Simulation summary

r²SCAN gives orthorhombic GeTiO3 (space group No. 38) a formation energy from the elements of -2.4 eV/atom.

RPBE+D3 gives Sn (space group Pm-3m) (remark: doubtful) an average DOS within approximately ±0.2 eV of the Fermi level of 0.594 states/eV per atom and a Fermi-surface average of vF of 13.07 10⁵ m/s.